Pb6SSe5 (C2/m), -1% biaxial strain in the (100) plane / HSE06 / a-axis lattice constant: 7.576 Å / lattice parameter b: 12.89 Å / c-axis length: 7.444 Å / theoretical density: 8.073 g/cm3 / mean nearest-neighbor separation: 3.028 Å / minimum distance from Se to its nearest neighbors: 3.053 Å